Computed values

When BaLaPd2P2 (P-3m1, #164) (ε_biax = -1.2% in the (0001) plane) is calculated with r²SCAN, the volume is 22.4 Å³/atom.